Calculated properties

PBEsol run on Si: silicon with 1 N and 1 H added, and 3 Si removed, in charge state −2, structure ed9e70 finished: total energy change from the initial state = -0.57 eV